{"formula": "wurtzite AlN", "sg": "P63mc", "case": "Hf on Al's site next to O on N's site, charge -1, spin 1/2, about Cs symmetry, nucleus: Al with 3 N at 1.94 to 1.96 Å, 2.7 Å from the atom with the most spin", "xc": "PBEsol on HSE06 geometries", "e²qQ/h of ²⁷Al [MHz]": -9.37, "spin density integrated over the atom's Voronoi cell [electrons]": 0.118}
{"formula": "theta-aluminum oxide", "case": "N-for-O substitution adjacent to a N-for-O substitution, charge -1, spin 1/2, on the O site with 3 Al at a mean 1.79 Å and the O site with 3 Al at a mean 1.79 Å, about C2h symmetry, nucleus: Al with 3 O at 1.77 to 1.80 Å and 1 N at 1.78 Å, 1.78 Å from the atom with the most spin, mean of 4 alike", "xc": "r2SCAN on HSE06 geometries", "remark": "this charge is never the stable one", "e²qQ/h of ²⁷Al [MHz]": -8.33, "spin density integrated over the atom's Voronoi cell [electrons]": 0.003}